Calculated properties

r2SCAN gives intermetallic MnIr₃ in No. 221 an atomic volume of 13.9 A^3/atom.
HSE06 gives Ag₂CdSiTe₄ in No. 121 an atomic volume of 31.7 A^3/atom.
r2SCAN+U gives KNiO₄Sb in No. 8 an atomic volume of 14.4 A^3/atom.
r2SCAN gives AsCa₄Cl₅ in No. 65 an atomic volume of 27.7 A^3/atom.